DFT results

[LDA] SbGaSO6 (space group P312): mean electron mass = 0.65 m_e
[PBEsol] Si3GeSn2 (space group P3m1, #156), ε_biax = -2.25% in the (0001) plane, all other strains zero: energy relative to the unstrained cell = 13.52 meV/atom, mean in-plane stress, positive in tension = -4.030 GPa